DFT results

Q: What does PET-MAD-S 1.6+D3(BJ) (machine-learned potential) give for W2S3Te in P3m1 (P3m1 order with 20% unlike pairs)?
A: The V/N is 19.5 Å^3/atom.

Task: estimate the GGA-PBE result for Sr2BiTaO6 in #87 (in the Sr2BiVO6 lattice).
Answer: mean nearest-neighbour (NN) spacing 2.114 Å and average distance from the Ta site to its 6 nearest neighbors 1.974 Å

Q: What does LAK give for LaYSc2O6 in R32?
A: The average electron effective mass is 0.94 m₀.

In experiments on BaTiO3 (Pm-3m), the band gap is 3.41 eV (thermal gap from high-temperature equilibrium conductivity (above 600 C), conductivity minimum vs PO2).
Q: What does GW (G0W0 from LDA) give for cubic barium titanium oxide?
A: The calculated bandgap is 3.14 eV.